Calculated properties

Q: What does DFT (PBE) give for a slab cut parallel to the (0001) plane of Ge₃N₄ (thickness ≈ 8 Å, Sb substituted for the outermost N)?
A: The ionization energy is 5.12 eV.

Task: estimate the PBE+D3(BJ) result for a sheet of VSn2S2Se4 (C2/m) (2 layers) (remark: doubtful: the cells may differ in a second way, such as a distortion that only some of them made, so their differences needn't come from the stated change).
Answer: energy of cleavage 0.40 J m-2

Task: estimate the vdW-DF-C09 result for a Bi dopant on a Te site (site 3 of 4) in W₃MoTe₈ (Pmm2) (substitution level 1/16) (remark: doubtful: it includes the strain energy of another functional's geometry).
Answer: substitution energy E_sub 1.45 eV

Task: estimate the DFT (PBEsol) result for a Co dopant on a Ni site (next to 8 Fe, 3 Ni and 1 Pt) in Fe₅PtNi₄ (Pmmm) (dopant: Co, 12.5%).
Answer: density of states within about 0.4 eV of the Fermi energy 0.810 states/eV per atom, electron spin polarization in an energy window around EF -50.05 %, net magnetic moment of the simulation cell (spin only) 34.01 Bohr magnetons and largest local magnetic moment (spin contribution) 2.806 Bohr magnetons

Q: What does DFT-LDA give for the (11-20) Ti surface (P6/mmm) (thickness t = 4.6 Å)?
A: The density of states within about 0.2 eV of the Fermi energy is 2.212 states/eV per atom.

Task: estimate the DFT-LDA result for a neutral Si vacancy (site 4 of 4) in Si (C2/m) (48-atom cell) (remark: doubtful: the moment doesn't fit the electron count, so bands are partly filled on this k-mesh).
Answer: calculated E_LUMO − E_HOMO 0.000 eV

Q: What does DFT-LDA give for CsRbAgBiBr6 (P4mm)?
A: The formation enthalpy is -1.33 eV per atom.

Task: estimate the PET-MAD-S 1.6 (machine-learned potential) result for the (001) surface of monoclinic CuF2 (P21/c) (11.7 Å film).
Answer: surface energy per unit area 0.83 J m-2

Q: What does WC give for the (11-20) Li₂CdZnP₂ surface (R3m) (thickness t = 8.4 Å)?
A: The EA is 2.82 eV.

Task: estimate the HSE06@PBE result for the (11-20) LaAgO₂ surface (R-3m) (thickness t = 5.8 Å).
Answer: ionization energy 5.03 eV

Task: estimate the HSE06@PBE result for the (11-20) Ga₃P₂As surface (P3m1) (thickness t = 7.8 Å).
Answer: calculated minimum direct energy gap 2.230 eV

Q: What does RPBE give for GeSiO₄ (Cmmm) (remark: doubtful: it includes the strain energy of another functional's geometry)?
A: The formation enthalpy is -1.86 eV per atom.

Q: What does DFT (PBE) give for BaSrNiAsO₆ (F-43m) (remark: doubtful)?
A: The density of states within about 0.4 eV of the Fermi energy is 0.405 states/eV per atom.

Q: What does DFT (PBEsol) give for the (110) RuCoNiGe₆ surface (Imm2) (thickness t = 6.6 Å)?
A: The calculated band gap Eg is 0.00 eV.

Task: estimate the r²SCAN+D3(BJ) result for W₂S₃Se (Pm).
Answer: calculated band gap Eg 1.15 eV

Task: estimate the LDA (VWN) result for delta-TaNi₃.
Answer: density of states within about 0.2 eV of the Fermi energy 0.619 states/eV per atom